Lu3Hf2N4 (P-3m1, trigonal), dilute O impurity
functional: DFT (r2SCAN)
heat of solution of oxygen on the nitrogen sublattice: -6.84 eV
heat of solution of oxygen on the nitrogen sublattice at the solubility limit: -0.18 eV
O_N defect relaxation volume ΔV_rel: -1.5 Å^3

CeSmN2 (R-3m, rhombohedral), dilute O impurity
functional: DFT (r2SCAN)
heat of solution of oxygen on the nitrogen sublattice: -6.55 eV
heat of solution of oxygen on the nitrogen sublattice at the solubility limit: 0.04 eV
O_N defect relaxation volume ΔV_rel: 0.1 Å^3

Sc2InN (P6_3/mmc, hexagonal), dilute O impurity
functional: DFT (r2SCAN)
heat of solution of oxygen on the nitrogen sublattice: -5.62 eV
heat of solution of oxygen on the nitrogen sublattice at the solubility limit: 0.75 eV
O_N defect relaxation volume ΔV_rel: -1.5 Å^3

CaSmHf3N5 (R3m), dilute O solute
functional: DFT (r2SCAN)
heat of solution of oxygen on the nitrogen sublattice: -6.02 eV
heat of solution of oxygen on the nitrogen sublattice at the solubility limit: 0.41 eV
O_N defect relaxation volume ΔV_rel: -1.0 Å^3

Sc3Ti3N5 (R3m, rhombohedral), dilute O impurity
functional: DFT (r2SCAN)
heat of solution of oxygen on the nitrogen sublattice: -6.33 eV
heat of solution of oxygen on the nitrogen sublattice at the solubility limit: 0.17 eV
O_N defect relaxation volume ΔV_rel: -1.2 Å^3

Sc2ZrN3 (P6_3/mmc, hexagonal), dilute O impurity
functional: DFT (r2SCAN)
heat of solution of oxygen on the nitrogen sublattice: -6.84 eV
heat of solution of oxygen on the nitrogen sublattice at the solubility limit: -0.63 eV
O_N defect relaxation volume ΔV_rel: -0.8 Å^3

Sc5Ti4N7 (Cm), dilute O solute
functional: DFT (r2SCAN)
heat of solution of oxygen on the nitrogen sublattice: -6.84 eV
heat of solution of oxygen on the nitrogen sublattice at the solubility limit: 0.17 eV
O_N defect relaxation volume ΔV_rel: -1.5 Å^3

Lu2Hf2N3 (R-3m, rhombohedral), dilute O impurity
functional: DFT (r2SCAN)
heat of solution of oxygen on the nitrogen sublattice: -6.38 eV
heat of solution of oxygen on the nitrogen sublattice at the solubility limit: -0.19 eV
O_N defect relaxation volume ΔV_rel: -1.6 Å^3

Y2ZrN3 (P6_3/mmc, hexagonal), dilute O impurity
functional: DFT (r2SCAN)
heat of solution of oxygen on the nitrogen sublattice: -7.02 eV
heat of solution of oxygen on the nitrogen sublattice at the solubility limit: -0.45 eV
O_N defect relaxation volume ΔV_rel: -1.6 Å^3

Re3N (P6_3/mmc, hexagonal), dilute O impurity
functional: DFT (r2SCAN)
heat of solution of oxygen on the nitrogen sublattice: -1.16 eV
heat of solution of oxygen on the nitrogen sublattice at the solubility limit: 1.31 eV
O_N defect relaxation volume ΔV_rel: 3.0 Å^3

Sc2MgN (P6_3/mmc, hexagonal), dilute O impurity
functional: DFT (r2SCAN)
heat of solution of oxygen on the nitrogen sublattice: -6.31 eV
heat of solution of oxygen on the nitrogen sublattice at the solubility limit: 0.70 eV
O_N defect relaxation volume ΔV_rel: -2.9 Å^3